| formula | space group | case | theory | remark | near-Fermi-level density of states (DOS, window half-width ≈ 0.2 eV) [states/eV per atom] |
|---|---|---|---|---|---|
| BiSn3Au6 | Cmc21 | (100)-oriented surface, 9.3 Å slab | HLE17 | - | 0.317 |
| TiCo | Cmcm | (001) surface, 7.9 Å film | LDA | - | 0.911 |
| Ga5Sc4Ca | P4/mmm | (101)-oriented surface, 9.9 Å slab | PBEsol | - | 0.686 |
| Y3PtGa3Sn2 | P-62m | (10-10) surface, 6.3 Å film | PBEsol | doubtful | 0.490 |
| BaRhGe3 | I4mm | (100) surface, 11.3 Å film | LDA | - | 0.489 |
| ZrPt8 | I4/mmm | - | r²SCAN | - | 0.885 |
| MoTa3 | - | (001) surface slab, ~11 Å thick ({332} of the parent cubic lattice), outermost Ta replaced by W | LDA | - | 0.793 |
| RhRuSrP2 | I-4m2 | - | vdW-DF3-opt2 | - | 0.349 |